{"formula": "LaCoSb2", "sg": "P4/nmm", "case": "(100) surface, 6.5 Å film", "xc": "PBEsol+SOC", "largest spin moment on one atom [μB]": 1.204, "largest orbital moment on one atom, in size [μB]": 0.101}
{"formula": "Hf2TaPt9", "sg": "P4/mmm", "case": "Ti substituting for Hf, 1 in 4", "xc": "GGA-PBEsol", "remark": "doubtful", "net spin moment of the cell [μB]": 0.545}
{"formula": "SrZn3", "sg": "Pmmn", "case": "(100) surface, 6.4 Å film", "xc": "GGA-PBEsol", "surface energy [J/m²]": 0.80}
{"formula": "Sc₃PdAg₃O₈", "sg": "C2/m", "case": "cadmium dopant on a silver site (site 2 of 2), 1-in-6 replacement", "xc": "r²SCAN", "remark": "doubtful: the cells may differ in a second way, such as a distortion that only some of them made, so their differences needn't come from the stated change", "mean distance from the doped site to its 2 nearest neighbours [Å]": 2.342, "change in volume per atom [%]": -4.682}
{"formula": "Ca₃NiCu", "sg": "P2₁/m", "xc": "r²SCAN", "density [g/cm³]": 3.179, "mean distance to the nearest neighbour [Å]": 2.854, "lattice constant a [Å]": 7.821, "lattice constant b [Å]": 4.132, "lattice constant c [Å]": 8.357, "β of the conventional cell [°]": 110.3}
{"formula": "ordered Mg₀.₅Cd₀.₂₅Zn₀.₂₅Se", "sg": "Cm", "xc": "MACE-MPA-0 (machine-learned potential)", "energy of formation [eV per atom]": -0.96}
{"formula": "BaYAs", "sg": "I4/mmm", "xc": "r²SCAN", "density of states within about 0.4 eV of the Fermi level [states/eV per atom]": 0.991}
{"formula": "Ti₂FeAl₃(10-10) surface", "sg": "P6₃/mmc", "case": "13.1 Å slab", "xc": "HSE06", "net moment [μB per atom]": 0.52}
{"formula": "BiSbSeTe2", "sg": "R3m", "xc": "HSE06", "calculated band gap [eV]": 0.63}
{"formula": "SrMg2Pt", "sg": "Cmcm", "case": "(001) surface, 16.2 Å film", "xc": "r²SCAN", "mean distance to the nearest neighbour [Å]": 2.830, "distance between the film's outermost nuclei [Å]": 15.06, "shortest distance between two atoms [Å]": 2.686}
{"formula": "Fe₆B₂Si", "sg": "Immm", "case": "neutral silicon-on-boron antisite defect (9-fold site), 36 atoms/cell", "xc": "r²SCAN-L", "density of states within about 0.4 eV of the Fermi level [states/eV per atom]": 0.786, "spin polarisation near the Fermi level [%]": -28.20, "net spin moment of the cell [μB]": 39.17, "largest spin moment on one atom [μB]": 2.054}
{"formula": "BeCdSn₂As₄", "sg": "I-42m", "case": "lithium dopant on a beryllium site, 1-in-5 replacement", "xc": "HSE06", "calculated widest gap near the Fermi level [eV]": 0.551, "calculated gap between filled and empty levels [eV]": 0.000}
{"formula": "2H-YCuO2", "sg": "P63/mmc", "case": "Sb substituting for Cu, 1 in 8", "xc": "r²SCAN", "remark": "doubtful", "substitution energy [eV]": 1.72}
{"formula": "Ta₂Mo₅", "sg": "I4/mmm", "xc": "SOGGA", "density of states within about 0.2 eV of the Fermi level [states/eV per atom]": 0.502}
{"formula": "NbWMoS6", "sg": "P3m1", "case": "neutral Nb-on-Mo antisite, 36-atom cell", "xc": "HSE06+D3(BJ)", "density of states within about 0.4 eV of the Fermi level [states/eV per atom]": 0.283}
{"formula": "Au₈Ag₃", "sg": "C2/m", "xc": "PET-OMat-S (machine-learned potential)", "volume [Å³ per atom]": 17.9}
{"formula": "Ba₂Sr₇", "sg": "P-3m1", "xc": "HISS", "density of states within about 0.2 eV of the Fermi level [states/eV per atom]": 1.349}
{"formula": "A15 Mo₃Sn", "case": "arsenic dopant on a tin site, dopant: As, 12.5%", "xc": "GGA-PBEsol", "density of states within about 0.4 eV of the Fermi level [states/eV per atom]": 0.575}
{"formula": "W₂SnS₅Te", "sg": "Cm", "xc": "MS-PBEl", "hole mass (harmonic mean over directions) [m_e]": 0.519}
{"formula": "Ta₃VSe₁₀", "sg": "Pm", "xc": "HSE06+D3", "mean distance from V to its 5 nearest neighbours [Å]": 2.393, "mean distance from Ta to its 5 nearest neighbours [Å]": 2.500}
{"formula": "B2 cobalt monoaluminide", "xc": "PBEsol+DMFT", "largest lasting moment of a d shell in the paramagnet [μB]": 0.143, "largest instantaneous moment of a d shell [μB]": 1.314}
{"formula": "ordered Zr₀.₅Ti₁.₅Ge", "sg": "I4mm", "case": "neutral nitrogen in an interstitial position, 30-atom supercell, referenced to the pure elements", "xc": "WC", "remark": "doubtful: it includes the strain energy of another functional's geometry", "defect formation energy [eV]": -1.58}
{"formula": "LaPdAuSn₂(100) surface", "sg": "P4/nmm", "case": "9.2 Å slab", "xc": "r²SCAN", "surface energy [J/m²]": 0.96}
{"formula": "BeSnPAs", "sg": "Cc", "case": "aluminum dopant on a beryllium site, 1-in-8 replacement", "xc": "HSE06", "calculated widest gap near the Fermi level [eV]": 1.314, "calculated gap between filled and empty levels [eV]": 0.000}